## YPt5Ga2 in Immm
r²SCAN results
calculated band gap: 0.00 eV

## BaSnP2 in I-42d
r2SCAN+rVV10 results
electric field gradient Vzz at Ba: 8.40 ×10²¹ V/m²
asymmetry parameter of the electric field gradient at Ba: 0.00
absolute value of eQV_zz/h at the barium nucleus: 48.0 MHz
highest nuclear quadrupole resonance frequency of barium: 24.0 MHz
electric field gradient Vzz at Sn: 10.2 ×10²¹ V/m²
asymmetry parameter of the electric field gradient at Sn: 0.00

## SrAgAl in P21/c
r²SCAN results
elastic constant C44: 21.5 GPa
elastic constant C55: 24.0 GPa
elastic constant C66: 19.3 GPa
elastic constant C15: -3.8 GPa
elastic constant C25: 3.2 GPa
elastic constant C35: -5.9 GPa

## nepheline (KNa3Al4Si4O16)
r²SCAN results
E_hull: 0.0 meV per atom
cohesive energy Ec: 5.94 eV per atom
theoretical density: 2.69 g/cm³
expt.: density 2.623 g/cm³ (nepheline, X-ray density)

## Ca5Ge2Bi in I4/mcm
r²SCAN results
bulk modulus K: 41 GPa

## Ca7In3N2 in Cmmm
r²SCAN results
CIELAB lightness L*: 68
CIELAB a*: -5
colour coordinate b*: 1
chroma in the CIE L*a*b* colour space: 5

## Ca3BiP in P2/m
r2SCAN+rVV10 results
calculated band gap: 0.00 eV

## LaY2Si4 in Immm
r²SCAN results
lanthanum 5d density of states at the Fermi energy per eV per lanthanum atom: 0.42
lanthanum 4f density of states at the Fermi energy per eV per lanthanum atom: 0.086
yttrium 4d density of states at the Fermi energy per eV per yttrium atom: 0.50
silicon 3p density of states at the Fermi energy per eV per silicon atom: 0.18

## 3R-Lu2CCl2
r2SCAN+rVV10 results
hole effective mass in the ab plane: 1.6 mₑ
hole mass parallel to the c-axis: 41 mₑ

## YCu4Ge2 in Cmmm
r²SCAN results
number of electrons in occupied 4d states per Y atom: 2.2
centroid of the occupied Y 4d PDOS (EF = 0): -2.75 eV
number of electrons in occupied 3d states per Cu atom: 9.7
centroid of the occupied Cu 3d PDOS (EF = 0): -3.31 eV
number of electrons in occupied 4s states per Ge atom: 1.4
centroid of the occupied Ge 4s PDOS (EF = 0): -9.42 eV

## Sc5Ni2RhIn2 in P4/mbm
r²SCAN results
average QTAIM charge of Sc: 1.44 e
average QTAIM charge of Ni: -1.63 e
average QTAIM charge of Rh: -2.23 e
average QTAIM charge of In: -0.86 e

## RbPaBi2 in R-3m
r2SCAN+rVV10 shifted to the HSE06 gap results
calculated absorption onset relative to the band gap: 0.32 eV
threshold energy for direct absorption of 10 per micrometer: 1.68 eV
α_dir(589 nm): 25 per μm
η_max of an ideal 0.5 μm thick solar cell (direct transitions only): 23.3 %